Calculated properties

At the r2SCAN level, LaHfTaO6 (space group P42nm, no. 102) (remark: without LO-TO splitting) shows a highest phonon wavenumber at q = 0 (without LO–TO splitting) of 817 cm^-1.
At the optPBE-vdW level, MnAl (space group Pm-3m, no. 221) (ε_biax = +0.8% in the (110) plane) (remark: without LO-TO splitting) shows a highest phonon wavenumber at q = 0 (without LO–TO splitting) of 331 cm^-1.
According to PBEsol, In3Al2N4Sb (space group Imm2) (remark: without LO-TO splitting) has a highest phonon wavenumber at q = 0 (without LO–TO splitting) of 663 cm^-1.
According to r2SCAN, Li5AgCu4 (space group Cmmm, no. 65) (-1.5% [100] uniaxial strain) (remark: without LO-TO splitting) has a highest phonon wavenumber at q = 0 (without LO–TO splitting) of 451 cm^-1.
In experiments on TiO2 (rutile, P42/mnm), the highest zone-centre phonon is 826 cm⁻¹ (B2g, highest Raman-active mode). At the PBEsol level, TiO2 (space group Pnma, no. 62) (remark: without LO-TO splitting) shows a highest phonon wavenumber at q = 0 (without LO–TO splitting) of 711 cm^-1.
At the HSE06 level, CrB3 (space group R-3m) (on the lattice of ReB3) (remark: without LO-TO splitting) shows a highest phonon wavenumber at q = 0 (without LO–TO splitting) of 940 cm^-1.
According to r2SCAN, WC-type MoN (space group P-6m2) (+0.75% shear strain between [1-100] and [11-20]) (remark: without LO-TO splitting) has a highest phonon wavenumber at q = 0 (without LO–TO splitting) of 506 cm^-1.
At the r2SCAN level, La3YS6 (space group P3m1) (-1% biaxial strain in the (11-20) plane) (remark: without LO-TO splitting) shows a highest phonon wavenumber at q = 0 (without LO–TO splitting) of 295 cm^-1.
According to SevenNet-0+D3(BJ) (machine-learned potential), Bi3AsSe6 (space group R3m, no. 160) (ε_biax = -1% in the (0001) plane) (remark: without LO-TO splitting) has a highest phonon wavenumber at q = 0 (without LO–TO splitting) of 189 cm^-1.
According to r2SCAN, La2AgMg (space group Amm2, no. 38) (remark: without LO-TO splitting) has a highest phonon wavenumber at q = 0 (without LO–TO splitting) of 225 cm^-1.
According to HSE06, ZrAl2 (space group P6/mmm, no. 191) (remark: without LO-TO splitting) has a highest phonon wavenumber at q = 0 (without LO–TO splitting) of 415 cm^-1.
At the PET-OMAD-S (machine-learned potential) level, Al4N3P (space group Pm, no. 6) (ε_biax = +1.5% in the (001) plane) (remark: without LO-TO splitting) shows a highest phonon wavenumber at q = 0 (without LO–TO splitting) of 699 cm^-1.